Simulation summary

## diamond-cubic Ge (Fd-3m), S on Ge's site next to a vacancy of Ge, at the measured lattice, charge -1, spin 1/2, about Cs symmetry, nucleus: Ge with 4 Ge at 2.45 to 2.51 Å, 4.44 Å from the atom with the most spin, mean of 2 alike
HSE06 results
remark: probably depends on the cell's size; sensitive to the k-mesh; the isotropic part lacks core polarization
isotropic ⁷³Ge hyperfine constant: -7.51 MHz
b(⁷³Ge) (hyperfine tensor with A∥ = a + 2b): -0.82 MHz

## rutile GeO2 (P4_2/mnm, no. 136), Ir substituting for Ge, charge +1, spin 1, about D2h symmetry, nucleus: Ge with 6 O at 1.85 to 1.92 Å, 2.94 Å from the atom with the most spin, mean of 2 alike
PBEsol on HSE06 geometries results
remark: the isotropic part lacks core polarization
isotropic ⁷³Ge hyperfine constant: 3.90 MHz
b(⁷³Ge) (hyperfine tensor with A∥ = a + 2b): 0.06 MHz